Calculated properties

Q: What does r2SCAN+D3(BJ) give for CsMg4PAs2 [P4/mmm] (at 1.5 GPa)?
A: The volume is 25 Å³ per atom.